Q: What does HSE06 hybrid DFT give for Te on Se's site in Zn4SeS3 (P-43m) (an ordered alloy, with the pure elements as reservoirs) (remark: not checked against measurements)?
A: The formation energy with Fermi level in mid gap is 0.99 eV, the most stable charge with Fermi level in mid gap is 0.00 e and the formation energy with Fermi level at valence band top (charge 0) is 0.99 eV.

Q: What does binary-encounter-Bethe (BEB) theory on G0W0 levels//ωB97X-D3(BJ) give for gaseous GeH3(SiMe3) (name: (trimethylsilyl)germane) (remark: not checked against measurements)?
A: The electron energy at the peak of the ionization cross section is 64 eV.

Q: What does a mean-field microkinetic model on r²SCAN+rVV10//rev-vdW-DF2 (worse than guessing on published processes) give for thermal ALD of TaN on N-terminated ε-TaN(10-11) from TaCl5, then N2H4 (doses: 10 Pa for 2 s then 100 Pa for 10 s, with 5 s purges) (remark: this model missed its lab check; the model lacks some of a nitride's states, so a lack of growth may be false; self-limited growth, off the film's composition)?
A: The net N growth per cycle (400 °C) is 0.57 atoms/nm² and the net Ta growth per cycle (400 °C) is 0.40 atoms/nm².

Q: What does harmonic transition-state theory on rev-vdW-DF2 give for the reaction Ru(Me-amd)* + H* → Ru* + HMe-amd* on Al/Ru-terminated RuAl(110) (HMe-amd: N,N'-dimethylacetamidine, Me-amd: N,N'-dimethylacetamidinate) (remark: this method missed its lab check on barriers; the saddle is only one stage's, and another may be higher; DFT didn't follow the whole path)?
A: The log10 of the forward rate constant in s⁻¹ (200 °C, per site at unit coverages) is -7.5, the log10 of the forward rate constant in s⁻¹ (300 °C, per site at unit coverages) is -4.2, the log10 of the forward rate constant in s⁻¹ (400 °C, per site at unit coverages) is -1.9 and the log10 of the backward rate constant in s⁻¹ (300 °C, per site at unit coverages) is 3.8.

Q: What does r²SCAN+rVV10 give for a surface Cu atom (bonded to 2 H and 9 Cu; 0.1 Å above the adsorbate-free surface's top heavy atom) beside the adsorbed product of the step SiH2* → SiH* + H* (earlier: SiH4 dissociates at its bond to H, then the fragment gives H to the face) on uncovered (111) face of copper (adsorption density 1.14 nm⁻²) (remark: the product may have lower forms)?
A: The shortest bond length Cu-H is 1.72 Å, the longest bond length Cu-H is 1.73 Å, the shortest bond length Cu-Cu is 2.50 Å and the longest bond length Cu-Cu is 2.59 Å.

Task: estimate the r²SCAN+rVV10//rev-vdW-DF2 result for the reaction SiH3N(CH3)2* → N(CH3)2* + SiH3* on Si-terminated PtSi(011) (axes b < a < c) precovered with 5.1 F per nm² (A = 1.58 nm²) (remark: the same calculation in rev-vdW-DF2 missed its lab check on clean surfaces' barriers; the surface itself rearranges; the layer rearranges into a higher form than its reference, and a lower one may exist).
Answer: activation barrier from the adsorbed reactant 0.89 eV

Q: What does HISS give for B on N's site in h-BN (P63/mmc) (net spin 1 μB at charge +1 and 0 μB at charge 0) (remark: such values missed their lab check)?
A: The vertical emission energy if radiative (electron capture at charge +1) is 3.79 eV, the vertical photoionization energy (electron release from charge 0) is 6.24 eV and the vertical photoionization energy (hole release from charge +1) is 2.47 eV.

Task: estimate the r2SCAN meta-GGA result for an In atom (bonded to 6 O at 2.10 to 2.27 Å) in amorphous oxide with a metal composition of In:Ga:Zn = 5:1:6 (pristine, quenched model 6) (remark: such values missed their lab check, which had only other elements; a learned potential made the glass).
Answer: quadrupole coupling C_Q of ¹¹⁵In -63 MHz and field-gradient asymmetry η 0.07

Q: What does HISS give for an aluminum-on-tin substitution (Al_Sn) in rutile stannic oxide (P4₂/mnm, No. 136) (total magnetic moment 1 μB for q = 0 and 0 μB for q = -1)?
A: The mass-weighted displacement ΔQ between the charge states (0/-1) is 3.04 amu^½ Å and the largest displacement of an atom between the charge states (0/-1) is 0.22 Å.

Task: estimate the r²SCAN+rVV10 result for the reaction H* + H* → H2(g) (recombinative desorption) at two bonded surface atoms (Ga-H and As-H) on otherwise clean GaAs(110), strained by −1.5% in its plane (1.31 nm² cell).
Answer: zero-point correction to the activation barrier -0.08 eV and zero-point correction to the reaction energy (to the separated products) -0.12 eV

Task: estimate the DFT (PBEsol) result for the band of the C-C stretch of CH bonded to two C and Ru (one mode per cell) at the reacting site after the step O-H* + RuCp2 → O-Ru(C5H5)* + CpH on hydroxylated α-Al₂O₃(0001) (15.3 bridging OH/nm²) (simulation cell of 1.4 nm²) (remark: not checked against measurements; the product may have lower forms; rough, from few k-points).
Answer: infrared intensity (per cell, summed over both in-plane directions) 7.9 km/mol

Q: What does rev-vdW-DF2 give for SiH₃SiH₂SiH₂/NiSi(111) (Ni/Si termination, acac precoverage 1.9 × 10¹⁴ cm⁻²) (1.54 nm² cell, acac: acetylacetonate) (remark: this method missed its lab check on clean surfaces; the clean surface's cell may differ in width)?
A: The change in adsorption energy from the clean surface (positive if weaker) is 0.13 eV.

Task: estimate the r2SCAN meta-GGA result for the niobium–indium complex (Nb_Hf–In_Hf) in monoclinic hafnium dioxide (total magnetic moment 0 μB for q = 0 and 1 μB for q = -1).
Answer: mass-weighted displacement ΔQ between the charge states (0/-1) 1.31 amu^½ Å and largest displacement of an atom between the charge states (0/-1) 0.10 Å

Q: What does r2SCAN meta-GGA give for an H atom (neighbours In at 1.92 Å (which has 5 O), In at 1.92 Å (5 O); nearest O at 2.51 and 2.60 Å) at interstitial H (charge -1; as H on metal; nearest metals In at 1.9 Å, In at 1.9 Å, In at 2.8 Å, Ga at 3.0 Å and Ga at 3.1 Å) in amorphous In-Ga-Zn oxide (In:Ga:Zn = 2:3:1) (remark: such values missed their lab check, which had only other elements; a learned potential made the glass; usually not the lowest form at this charge; includes a lasting rearrangement of the glass)?
A: The quadrupole coupling C_Q of ²H is 0.062 MHz and the field-gradient asymmetry η is 0.12.

Task: estimate the DD-r²SCAN result for the carbon–aluminum complex (C_Si–Al_Si) in low quartz (silicon dioxide) (ground-state structure at each charge state q) (remark: not checked against measurements).
Answer: relaxation volume (charge -1, Fermi level at the valence band top) -17.4 Å³, relaxation volume (charge -1, Fermi level at the conduction band bottom) -38.1 Å³, slope of the formation energy with tensile biaxial strain in the (001) plane (charge -1, Fermi level at the valence band top) 60 meV/%, slope of the formation energy with tensile strain under uniaxial stress along [100] (charge -1, Fermi level at the valence band top, minimum over orientations) -13 meV/% and slope of the formation energy with tensile strain under uniaxial stress along [100] (charge -1, Fermi level at the valence band top, maximum over orientations) 57 meV/%

Q: What does r²SCAN+rVV10 give for a surface Si atom (bonded to 2 Si and 4 Ti, and to Si of the adsorbate; 0.1 Å above the adsorbate-free surface's top heavy atom; one of 2 alike) beside intact adsorbed SiF2 on bare (001) surface of C54-TiSi₂ (adsorption density 0.64 nm⁻²) (remark: the thin slab distorts; the surface is metastable, as it has a lower form; a bond of the surface opens)?
A: The bond length Si-Si is 2.59 Å, the shortest bond length Si-Ti is 2.64 Å, the longest bond length Si-Ti is 3.01 Å and the bond length Si-Si (to the adsorbate) is 2.29 Å.